1. Zr3Si3N8 in R-3m: BLYP E_f -0.9 eV/atom
2. Pb₃GeSe₄ in P4/mmm: GGA-PBEsol E_f -0.4 eV/atom
3. PbCdSe₂ in Cm: r²SCAN+rVV10 (remark: doubtful: it includes the strain energy of another functional's geometry) E_f -0.5 eV/atom
4. BiSb₂S₃ in P3m1: r²SCAN+rVV10 (remark: doubtful: it includes the strain energy of another functional's geometry) E_f -0.3 eV/atom
5. Cs2Na2PBr in P4mm: GGA-PBEsol (remark: doubtful: it includes the strain energy of another functional's geometry) E_f -0.8 eV/atom
6. NbWS₂Se₂ in P3m1: PBE+D3(BJ) E_f -0.9 eV/atom
7. MgTlH₃ in Pm-3m: DFT-LDA (remark: doubtful: it includes the strain energy of another functional's geometry) E_f 0.0 eV/atom
8. ordered GaP₀.₂₅As₀.₇₅ in Cm: r²SCAN E_f -0.5 eV/atom